Computed values

α-cristobalite SiO2(101) with a single-silanol surface concentration of 4.9 × 10¹⁴ cm⁻², reaction O-Sn(NMe2)3* + H2O2 → O-Sn(NMe2)2(OOH)* + HNMe2 (co-reactant's ligand exchange; following O-H* + Sn(NMe2)4 → O-Sn(NMe2)3* + HNMe2; the grafted Sn is bonded to one O of the surface), 1.63 nm² cell | HSE06-D3(BJ)//r2SCAN+rVV10 (remark: r2SCAN+rVV10 missed its lab check on barriers) | Ea (from the adsorbed state) 0.26 eV | E(TS) − E(separated reactants) -0.61 eV | reverse activation barrier Ea,r with respect to the adsorbed products 0.37 eV | maximum rise in energy from any state to a later one on the full reaction and desorption profile 0.79 eV